Calculated properties

Al0.745Ga0.255As (F-43m), random alloy / DFT-r2SCAN / average volume per atom 22.9 Å^3/atom
LaYTe3 (Cmcm), Te vacancy, site 8f at 0 0.35 0.56 / DD-RSH-CAM (remark: further charges may be stable) / ε(+/2+) − Ev 0.52 eV / Ec − ε(+/2+) 0.09 eV / ε(0/+) − Ev 0.59 eV / Ec − ε(0/+) 0.02 eV